Computed values

Calculations on Li$_3$RhO$_4$ (#65) with PBEsol (remark: not the ground state) yield a bulk elastic modulus of 100 GPa.